## GaAl2P2Sb (Imm2)
PBEsol results
harmonic mean of the directional hole effective masses: 0.235 mₑ
G$_{Hill}$: 39.78 GPa
E$_{VRH}$: 101.0 GPa
Poisson's ratio (Voigt–Reuss–Hill average): 0.270
empirically estimated Vickers hardness: 6.007 GPa

## Ga4SnSb2Se (I-42m)
PBEsol results
G$_{Hill}$: 27.74 GPa
E$_{VRH}$: 70.04 GPa
elastic modulus C$_{11}$: 74.90 GPa
elastic modulus C$_{12}$: 37.61 GPa
elastic modulus C$_{13}$: 35.86 GPa
elastic modulus C$_{33}$: 74.12 GPa

## Mg$_{2}$PtSi (P6$_{3}$/mmc, hexagonal)
r2SCAN results
resistivity ρ at 300 K: 12 uOhm cm

## AgCuSb (F-43m, cubic), under biaxial strain of -4.5% in the (001) plane, other dimensions fixed
BEEF-vdW results
remark: without LO-TO splitting
highest Γ-point phonon frequency: 198 cm-1

## Hf$_{2}$TiC$_{2}$ (R-3m, rhombohedral)
PBEsol results
min. optical phonon freq. at Γ (imag. as negative): 94.23 cm-1
phonon contribution to the basal-plane electrical resistivity at 300 K: 15.38 uOhm cm
phonon-limited electrical resistivity ρ$_{c}$ at 300 K: 27.91 uOhm cm
total EPC strength λ: 0.191
electron MFP at 300 K: 10.71 nm

## IrNiSi4 (R-3m)
r2SCAN results
DOS within ~0.2 eV of E$_{F}$: 0.184 states/eV per atom

## TaPtAl (F-43m)
PBEsol results
min. optical phonon freq. at Γ (imag. as negative): 183.2 cm-1
n$_{e}$ − n$_{o}$: 0.000

## MnSnF$_{6}$ (P-1, triclinic)
vdW-DF2 results
largest on-site spin moment: 4.495 μB